SiO₂ (amorphous, OH coverage 4.1 nm⁻²), reaction O-H* + O-BH2* → (O)2BH* + H2 (later ligand exchange; following O-H* + BH3 → O-BH2* + H2; the grafted B is bonded to one O and one OH of the surface), 1.45 nm² supercell; r²SCAN+rVV10 (remark: one patch of a glass that a learned potential made); H–H separation in the transition state (bond formed in the reaction) 1.08 angstrom; saddle-point distance R(O···H) of the bond broken in the reaction 1.20 angstrom; saddle-point distance R(B···H) of the bond broken in the reaction 1.34 angstrom; lower bound on the imaginary frequency of the transition state 1345 cm^-1
AlN(0001) 2×2 (N adatoms, H-covered), reaction GeH4(g) + H* → GeH3* + H2(g) (exchange with a surface group; the molecule's H atom bonds to the surface group's H atom, and the rest of the molecule stays on the surface) at a surface N adatom, 1.00 nm² surface cell; r²SCAN+rVV10; d(H–H) at the TS (bond formed) 0.84 angstrom; R(Ge-H) in the transition-state geometry, bond broken 2.24 angstrom; R(N-H) in the transition-state geometry, bond broken 1.69 angstrom; lower bound on the imaginary frequency of the transition state 523 cm^-1